Relaxed structures from a DFT study of interstitial O near the interface of amorphous Al2O3 on β-Ga2O3(-201)

They can include metastable forms and reference structures, such as a clean host or a free molecule. Learned potentials proposed many of the starting structures, and made any amorphous part.

A periodic cell (Al96Ga120O325, charge +2), relaxed in HSE06:
541
Lattice="10.9108 10.5813 0 -10.2616 10.5813 0 0 0 25.3893" pbc="T T T"
Al 0.456 9.935 0.016
Al 0.789 20.527 0.016
Ga -4.619 8.682 0.107
Ga 5.967 8.686 0.105
Ga 3.671 6.658 0.204
Ga 3.991 17.242 0.2
Ga -0.712 2.267 0.342
Ga -0.386 12.831 0.341
Ga 1.686 4.239 0.435
Ga -2.433 10.721 0.409
Ga 8.159 10.728 0.421
Ga 2.006 14.816 0.427
O 3.372 4.856 0.821
O -5.15 6.942 0.768
O 5.444 6.944 0.766
O 3.691 15.438 0.817
O -2.987 9.074 1.027
O 7.597 9.085 1.038
O 0.985 2.674 1.083
O 0.395 5.519 1.07
O -5.822 9.949 1.099
O 4.762 9.953 1.108
O 1.308 13.253 1.08
O 0.718 16.096 1.067
O -2.206 6.115 1.174
O -0.672 11.044 1.169
O 9.918 11.053 1.18
O -6.379 12.487 1.233
O 4.21 12.492 1.241
O -4.052 14.593 1.152
O 6.536 14.592 1.164
O -1.87 16.709 1.154
O 2.608 7.685 1.284
O -0.111 8.485 1.309
O -8.738 10.421 1.311
O 1.844 10.426 1.315
O -3.611 12.006 1.262
O 6.977 12.007 1.283
O 2.934 18.267 1.291
O 0.219 19.075 1.32
O -1.443 13.956 1.412
O -1.754 3.367 1.46
Ga -4.147 5.892 2
Ga -3.807 16.454 1.982
Ga -7.366 9.274 2.146
Ga 3.206 9.274 2.144
Ga -5.922 14.338 2.073
Ga 4.654 14.345 2.071
Ga 1.03 7.183 2.231
Ga -1.904 8.028 2.182
Ga -8.174 12.177 2.21
Ga 2.394 12.181 2.226
Ga 1.361 17.764 2.237
Ga -1.568 18.6 2.163
Ga -5.185 11.366 2.401
Ga 5.389 11.373 2.406
Ga -1.221 4.948 2.488
Ga -2.99 13.47 2.468
Ga 7.59 13.478 2.479
Ga -0.882 15.519 2.46
Ga 0.247 10.106 2.614
Ga 0.582 20.68 2.613
O 4.942 5.31 3.108
O 7.128 7.346 3.124
O -3.478 7.355 3.142
O 5.255 15.891 3.113
O 2.766 3.206 3.158
O 3.087 13.79 3.16
O -0.706 6.708 3.266
O -6.94 10.961 3.287
O 3.641 10.969 3.298
O -4.756 13.101 3.327
O 5.833 13.102 3.349
O -0.371 17.293 3.253
O -2.922 4.608 3.398
O 2.071 6.032 3.431
O -6.305 8.189 3.42
O 4.284 8.183 3.399
O 1.464 8.821 3.392
O -2.59 15.207 3.351
O 2.388 16.613 3.432
O 1.8 19.41 3.411
O 0.638 1.064 3.472
O -1.336 9.447 3.45
O 9.25 9.458 3.463
O -4.135 10.25 3.512
O 6.444 10.264 3.534
O 0.944 11.652 3.48
O -0.055 3.945 3.576
O -1.941 12.342 3.603
O 0.252 14.509 3.574
O 8.636 12.364 3.659
Ga 3.785 6.492 3.927
Ga 5.992 8.52 3.941
Ga 4.101 17.078 3.936
Ga -4.603 8.53 4.009
Ga -0.555 2.268 4.077
Ga 1.672 4.359 4.062
Ga -0.258 12.84 4.141
Ga 1.976 14.937 4.052
Ga -2.473 10.679 4.154
Ga 8.111 10.687 4.153
Ga -0.843 6.859 5.132
Ga -7.045 11.087 5.137
Ga 3.496 11.076 5.149
Ga -0.501 17.458 5.115
Ga -3.029 4.737 5.236
Ga 1.344 8.937 5.223
Ga -4.874 13.217 5.181
Ga 5.688 13.219 5.189
Ga -2.688 15.324 5.191
Ga 1.704 19.535 5.243
O -1.322 5.179 5.743
O 0.837 7.259 5.741
O 3.039 9.393 5.691
O -5.356 11.532 5.714
O 5.204 11.54 5.744
O -0.999 15.797 5.734
O 5.892 8.655 5.838
O -7.529 9.436 5.756
O -3.184 13.651 5.75
O 1.166 17.869 5.75
O 1.507 4.478 5.938
O 3.676 6.588 5.853
O -4.725 8.692 5.897
O 7.371 13.628 5.853
O -6.02 14.408 5.949
O 1.825 15.067 5.924
O 3.988 17.182 5.856
O -0.641 2.374 5.952
O -4.172 5.938 5.963
O -1.979 8.03 5.964
O 0.199 10.15 5.994
O -2.574 10.826 5.998
O 7.955 10.886 6.038
O -8.162 12.284 5.969
O 2.384 12.271 5.977
O -0.388 12.967 5.993
O 4.556 14.407 5.968
O -3.839 16.505 5.954
O -1.641 18.638 5.951
O 0.53 20.75 6.009
Ga 6.187 10.317 6.822
Ga 4.861 5.361 6.948
Ga 7.067 7.433 6.927
Ga 4.035 8.281 6.886
Ga -6.486 8.356 6.938
Ga 8.626 12.614 6.855
Ga 5.165 15.981 6.928
Ga 2.233 16.814 6.94
Ga 0.574 1.121 6.977
Ga 2.707 3.245 6.973
Ga -0.257 4.156 6.989
Ga 1.889 6.217 6.955
Ga -3.535 7.479 6.966
Ga -1.362 9.577 6.985
Ga 9.248 9.57 6.988
Ga -4.326 10.477 6.972
Ga 0.814 11.704 6.985
Ga -2.156 12.604 7.014
Ga 2.975 13.83 6.952
Ga 0.023 14.716 6.977
O 4.607 9.845 7.808
O 0.923 2.891 7.989
O -1.848 3.533 7.989
O 3.114 5.023 7.984
O 0.35 5.656 8.014
O -5.312 7.123 7.975
O 5.285 7.133 7.964
O 2.503 7.757 7.956
O -3.129 9.222 7.993
O 7.45 9.223 7.957
O -5.871 9.891 7.972
O -0.947 11.363 8.005
O 9.576 11.372 8.011
O -3.714 12.023 8.003
O 1.237 13.488 7.989
O -1.534 14.161 8.005
O 3.441 15.608 7.992
O 0.692 16.228 7.996
O 2.846 18.362 7.951
O -2.495 6.394 8.22
O -0.325 8.516 8.226
O -8.718 10.64 8.236
O 1.85 10.636 8.229
O -6.53 12.767 8.218
O 3.995 12.774 8.213
O -4.364 14.9 8.226
O 6.239 14.908 8.202
O -2.165 17.016 8.236
O -0.001 19.098 8.244
O 6.638 11.867 8.45
Ga 3.556 11.053 8.738
Ga -2.979 4.732 8.818
Ga -0.813 6.846 8.8
Ga 1.369 8.951 8.771
Ga -7.01 11.083 8.771
Ga -4.848 13.221 8.797
Ga -2.681 15.343 8.81
Ga -0.451 17.397 8.799
Ga 1.709 19.534 8.788
Ga 5.534 13.421 8.899
O 5.836 11.127 9.374
Ga -5.401 7.262 9.843
Ga 5.169 7.287 9.831
Ga 7.604 9.173 9.785
Ga 1.125 13.643 9.846
Ga 0.817 3.059 9.855
Ga 3.005 5.162 9.855
Ga -3.231 9.378 9.857
Ga -1.061 11.502 9.859
Ga 9.523 11.55 9.881
Ga 3.289 15.773 9.858
O 0.318 1.379 10.4
O 2.514 3.483 10.396
O 4.687 5.622 10.429
O -3.711 7.693 10.412
O 6.87 7.678 10.435
O -1.537 9.818 10.409
O 9.147 9.824 10.416
O 0.643 11.955 10.392
O 2.837 14.068 10.392
O 5 16.168 10.42
O 6.518 10.673 10.488
O -0.34 4.266 10.621
O -6.559 8.443 10.628
O 4.035 8.488 10.643
O 1.274 9.101 10.636
O -4.39 10.584 10.615
O -7.13 11.223 10.628
O 3.496 11.201 10.629
O -2.213 12.7 10.636
O -0.029 14.831 10.638
O 1.61 19.675 10.645
O -3.106 4.898 10.682
O 1.848 6.351 10.658
O -0.905 7 10.665
O 8.389 12.754 10.682
O -4.953 13.367 10.658
O 5.617 13.403 10.738
O -2.77 15.482 10.678
O 2.151 16.944 10.678
O -0.584 17.581 10.661
Ga -5.931 9.999 11.633
Ga -8.885 10.883 11.63
Ga 1.647 10.882 11.621
Ga -1.864 3.721 11.678
Ga 0.282 5.789 11.688
Ga -2.688 6.658 11.708
Ga 2.445 7.869 11.661
Ga -0.504 8.751 11.671
Ga -3.773 12.121 11.654
Ga -6.712 13.014 11.67
Ga 3.846 13.035 11.691
Ga -1.585 14.236 11.659
Ga -4.548 15.128 11.708
Ga 0.592 16.353 11.703
Ga -2.342 17.201 11.738
Ga 2.807 18.472 11.676
Ga -0.118 19.323 11.704
Ga 4.501 9.993 11.791
Ga 6.875 12.288 11.81
Ga 6.009 15.176 11.755
O 0.112 10.308 12.618
O -8.268 12.421 12.624
O 2.315 12.401 12.623
O -6.126 14.575 12.649
O -1.729 18.79 12.634
O 0.469 20.896 12.631
O -4.26 6.11 12.703
O -2.058 8.195 12.661
O -7.699 9.625 12.676
O 2.839 9.626 12.705
O 5.094 11.732 12.703
O -5.523 11.774 12.715
O -3.32 13.898 12.738
O 4.447 14.562 12.698
O -3.927 16.676 12.694
O -0.852 2.608 12.844
O -1.46 5.434 12.771
O 0.693 7.555 12.787
O -4.893 8.932 12.837
O 5.723 8.951 12.776
O -2.735 11.041 12.839
O 7.875 11.037 12.807
O -0.533 13.167 12.829
O 7.255 13.932 12.794
O -1.124 16.015 12.782
O 1.018 18.129 12.807
O 1.318 4.705 12.852
O 3.48 6.881 12.946
O 1.638 15.264 12.854
O 3.801 17.436 12.955
Ga 0.845 3.029 13.405
Ga 5.183 7.304 13.45
Ga -3.213 9.371 13.43
Ga 7.397 9.373 13.433
Ga -1.046 11.499 13.364
Ga 9.575 11.507 13.362
Ga 1.151 13.593 13.404
Ga 2.984 5.181 13.464
Ga -5.423 7.306 13.486
Ga 3.284 15.759 13.491
Al -7.79 9.752 14.449
Al 2.773 9.742 14.484
Al -5.588 11.807 14.524
Al 4.999 11.796 14.549
Al -3.367 13.976 14.542
Al -1.443 5.521 14.604
Al 0.559 7.659 14.614
Al 7.224 13.994 14.607
Al -1.109 16.089 14.612
Al 0.894 18.239 14.63
O -6.133 10.17 14.94
O 4.45 10.15 14.906
O -3.961 12.355 14.995
O 6.63 12.351 14.978
O -2.02 3.902 15.076
O 0.193 5.991 15.113
O -8.963 10.852 15.143
O -1.706 14.47 15.068
O 0.525 16.568 15.122
O 0.75 2.934 15.227
O 2.156 8.245 15.18
O 1.614 10.851 15.153
O -1.174 11.577 15.193
O 9.412 11.572 15.186
O 1.067 13.507 15.223
O -4.587 15.13 15.206
O 5.994 15.139 15.239
O 2.492 18.84 15.172
O 2.89 5.066 15.267
O -2.572 6.696 15.318
O -5.248 7.397 15.321
O 5.364 7.403 15.287
O -3.319 9.507 15.264
O 7.269 9.515 15.255
O 3.205 15.642 15.288
O -2.236 17.278 15.31
O -0.603 8.773 15.404
O -6.729 12.908 15.358
O 3.856 12.899 15.364
O -0.276 19.357 15.409
Al -3.814 16.668 15.912
Al -4.147 6.11 15.954
Al -8.397 12.314 16.015
Al 2.172 12.312 16.028
Al -2.958 11.276 16.125
Al 7.636 11.282 16.127
Al -6.192 14.495 16.108
Al 4.387 14.492 16.124
Al -0.933 2.76 16.221
Al -5.022 9.076 16.174
Al 5.568 9.067 16.17
Al -0.098 10.372 16.191
Al 10.51 10.378 16.177
Al -0.621 13.329 16.218
Al -2.126 8.309 16.437
Al 8.464 8.311 16.443
Al 1.37 5.17 16.454
Al 1.691 15.753 16.468
Al 2.33 8.323 16.993
O 5.945 10.734 17.027
O -2.293 12.863 17.049
O 8.282 12.884 17.024
Al 2.663 18.916 16.984
O 0.105 1.395 17.125
O -4.62 10.724 17.059
O 0.433 11.975 17.128
O -0.095 4.189 17.192
O 3.946 9.063 17.243
O -1.868 10.222 17.242
O 8.707 10.232 17.248
O 0.225 14.767 17.188
O -3.839 8.081 17.338
O 6.749 8.103 17.337
O -6.636 9.068 17.26
O 1.823 17.386 17.347
O 2.665 4.193 17.428
O -3.651 5.261 17.405
O 1.495 6.794 17.352
O 2.983 14.768 17.444
O -3.326 15.848 17.384
O 1.365 20.07 17.45
O 1.035 9.481 17.454
O -7.657 11.634 17.549
O 2.925 11.625 17.551
O -1.279 7.202 17.709
O -5.162 14.117 17.667
O 5.421 14.108 17.678
O -0.955 17.786 17.71
Al -6.17 10.736 17.918
Al 4.412 10.731 17.916
Al -3.287 13.994 18.085
Al 7.302 13.996 18.092
Al -9.185 11.033 18.29
Al 1.395 11.025 18.294
Al -2.369 5.947 18.373
Al -2.052 16.531 18.363
Al 3.816 4.123 18.731
Al 0.32 7.416 18.701
Al 4.139 14.7 18.742
Al 0.65 17.999 18.7
Al -2.477 11.114 18.834
Al 8.112 11.104 18.845
Al -0.368 4.106 18.922
Al -0.05 14.687 18.919
O -2.119 4.253 18.979
O -1.801 14.841 18.973
Al -3.96 8.265 19.117
Al 6.623 8.266 19.117
O -3.638 12.499 19.16
O 6.955 12.491 19.155
O 0.102 5.747 19.564
O 2.107 7.914 19.613
O 0.432 16.328 19.558
O 2.431 18.494 19.616
O 4.168 5.567 19.671
O -3.105 6.803 19.727
O -5.664 8.339 19.713
O 4.918 8.342 19.707
O -3.043 9.625 19.709
O 7.543 9.622 19.717
O -5.895 11.027 19.665
O 4.696 11.023 19.66
O 4.493 16.147 19.674
O -2.786 17.384 19.721
O 0.458 2.871 19.86
O -0.282 8.585 19.925
O -1.126 11.263 19.898
O 9.459 11.263 19.909
O 0.779 13.454 19.858
O 0.044 19.169 19.923
O -9.103 10.763 19.956
O 1.485 10.761 19.959
O -6.78 13.522 19.998
O 3.806 13.516 20.006
Al 3.604 7.18 20.122
Al 3.93 17.761 20.124
Al -5.046 12.649 20.278
Al 5.543 12.645 20.276
Al 1.934 3.065 20.818
Al 1.23 9.11 20.841
Al -6.173 9.713 20.791
Al 4.411 9.713 20.792
Al 2.255 13.644 20.819
Al 1.559 19.692 20.839
Al -0.064 1.273 20.911
Al -1.528 9.598 20.869
Al 9.062 9.595 20.874
Al 0.256 11.855 20.908
O -4.458 14.3 20.971
O 6.13 14.296 20.967
Al 5.023 5.298 21.344
Al 0.317 5.813 21.312
Al 5.349 15.878 21.343
Al 0.643 16.395 21.306
Al -2.603 6.488 21.4
Al -2.28 17.07 21.395
O 1.658 4.653 21.669
O 1.982 15.234 21.666
O -1.352 5.228 21.849
O -6.498 6.861 21.805
O 4.089 6.864 21.803
O -7.674 9.424 21.759
O 2.912 9.424 21.761
O -1.028 15.812 21.837
O -1.938 8.022 21.921
O 0.011 10.236 21.921
O -1.612 18.603 21.918
O 0.338 20.817 21.925
O 1.561 1.825 21.956
O 0.904 7.311 22.003
O -4.856 12.054 21.972
O 5.734 12.051 21.971
O 1.884 12.404 21.955
O 1.23 17.893 21.998
O -4.183 6.236 22.077
O 6.404 6.239 22.076
O -5.053 9.319 22.086
O 5.535 9.32 22.083
O -0.775 12.784 22.242
O -1.1 2.203 22.25
O -2.444 10.53 22.327
O 8.144 10.525 22.339
Al -4.104 10.646 22.746
O 4.284 4.406 22.767
Al -5.106 7.643 22.819
Al 5.481 7.645 22.819
Al 6.481 10.643 22.75
Al -4.659 13.714 22.758
Al 5.924 13.711 22.757
O 4.608 14.984 22.765
Al -1.706 3.728 22.908
Al -1.377 14.311 22.899
Al 2.642 4.756 23.165
Al -1.004 11.22 23.211
Al 9.587 11.22 23.215
Al 2.966 15.337 23.162
O -3.405 3.691 23.493
Al -7.483 9.408 23.548
Al 3.1 9.406 23.549
O -3.074 14.273 23.489
Al 1.73 1.719 23.676
Al 0.973 7.365 23.732
Al -1.964 8.293 23.664
Al 2.052 12.298 23.674
Al 1.301 17.951 23.726
Al -1.636 18.884 23.66
O -3.672 7.966 23.983
O 6.918 7.974 23.982
O 2.046 3.409 24.148
O -7.215 11.111 24.098
O 3.369 11.109 24.1
O 2.375 13.987 24.145
O 2.192 6.128 24.215
O -0.728 7.035 24.241
O -6.324 8.156 24.185
O 4.266 8.16 24.185
O 2.516 16.71 24.212
O -0.397 17.629 24.238
O 1.524 8.945 24.261
O 1.851 19.53 24.26
O 0.233 1.028 24.363
O -0.861 4.132 24.435
O -1.175 9.723 24.403
O 9.414 9.729 24.412
O 0.556 11.605 24.361
O -4.994 12.995 24.404
O 5.585 12.994 24.407
O -0.519 14.727 24.409
O -4.394 10.495 24.5
O 6.187 10.498 24.505
O -2.006 12.247 24.681
O 8.576 12.256 24.697
Al 4.803 11.55 25.138
Al -5.776 11.55 25.134
Al -3.444 13.451 25.135
Al 7.132 13.453 25.139
Al -1.008 5.658 25.303
Al -0.678 16.241 25.285
